DFT (PBE) gives a freestanding sheet of ordered InCl0.5Br0.5 (+2% biaxial strain in its plane) (remark: doubtful) an ionization potential of 5.04 eV.